Calculated properties

| Crystal | Functional | Remark | W_sep [J/m²] |
|---|---|---|---|
| TaC (100) on BiScO3 (010) | r2SCAN+rVV10 | this method failed a lab check: work of separation | 2.11 |